Task: estimate the optB86b-vdW result for Ni at the Zn position in Zn2AlTe4 in P-42m (site fraction 1/8).
Answer: near-Fermi-level density of states (DOS, window half-width ≈ 0.4 eV) 0.531 states/eV per atom

Q: What does r²SCAN give for a neutral Cu-on-Zr antisite defect in ZrCuGaGe in P4/nmm (32-atom supercell)?
A: The near-Fermi-level density of states (DOS, window half-width ≈ 0.4 eV) is 0.448 states/eV per atom.

Q: What does GGA-PBEsol give for a neutral interstitial O atom in MgPt5Ag2 in C2/m (32-atom supercell)?
A: The near-Fermi-level density of states (DOS, window half-width ≈ 0.4 eV) is 0.640 states/eV per atom.

Task: estimate the r²SCAN result for Nb at the Zr position (site 2 of 2) in ordered Hf0.2Zr0.8N in I4/mmm (12.5% Nb doping).
Answer: near-Fermi-level density of states (DOS, window half-width ≈ 0.4 eV) 0.335 states/eV per atom